| Compound | Space group | Method | Photon energy hν at the 1 per micron onset of direct absorption [eV] | Theoretical E_onset − Eg [eV] | Photon energy hν at the 10 per micron onset of direct absorption [eV] | Linear absorption coefficient (direct transitions, 589 nm) [per μm] | Photovoltaic efficiency limit of a 0.5 μm film from direct optical transitions [%] |
|---|---|---|---|---|---|---|---|
| SrHCl₃ | P2₁/c | r2SCAN shifted to the HSE06 gap | 7.09 | 0.21 | 7.52 | 0.00 | 0.0 |
| Li₃GaGeO₅ | Pna2₁ | r2SCAN shifted to the HSE06 gap | 5.34 | 0.05 | 6.15 | 0.00 | 0.0 |
| Cs₂Ca₂NpO₆ | C2/m | r2SCAN shifted to the HSE06 gap | 5.28 | 1.03 | 5.38 | 0.00 | 0.0 |
| Na₂ZnU₂(C₂O₄)₆·4H₂O | P1̄ | r2SCAN+U shifted to the HSE06 gap | 4.06 | 0.73 | 5.50 | 0.00 | 0.6 |
| YBiO₂S | P3m1 | r2SCAN shifted to the HSE06 gap | 3.79 | 0.47 | 3.85 | 0.00 | 0.3 |
| alpha-CsReO4 | I41/amd | r2SCAN shifted to the HSE06 gap | 5.98 | 0.09 | 6.04 | 0.00 | 0.0 |
| Sr₂Mn(BO₃)₂ | C2/m | r2SCAN+U shifted to the HSE06 gap | 5.59 | 0.77 | 6.61 | 0.00 | 0.0 |
| Tl2MnCl2F2 | I4/mmm | r2SCAN+U+rVV10 shifted to the HSE06 gap | 4.21 | 0.10 | 4.79 | 0.00 | 0.0 |
| SiPI | Pca21 | r2SCAN+rVV10 shifted to the HSE06 gap | 3.16 | 0.28 | 3.29 | 0.00 | 2.7 |
| C15H8BrCl2FO | Pc | r2SCAN+rVV10 shifted to the HSE06 gap | 3.33 | 0.03 | 3.36 | 0.00 | 2.1 |
| C₉H₁₆CuN₂O₇ | P1̄ | r2SCAN+rVV10 shifted to the HSE06 gap | 5.32 | 1.06 | 6.18 | 0.00 | 0.0 |
| sillimanite-type LiZn(SO₄)F | - | r2SCAN shifted to the HSE06 gap | 7.75 | 1.05 | 8.62 | 0.00 | 0.0 |